| formula | symmetry | functional | magnetic moment [μB per atom] |
|---|---|---|---|
| sodium orthogermanate | I-42m | r²SCAN | 0.00 |